Computed values

Compound; Symmetry; Functional; Result
Cu2MgTe2; P-3m1; DFT-HSE06; calculated E_g^dir 1.90 eV
CaTiOF4; No. 9; DFT-r2SCAN; "crystal density 3.02 g/cm3; E_hull (compound itself excluded from the hull) 14 meV atom⁻¹; energy of cohesion 5.72 eV per atom"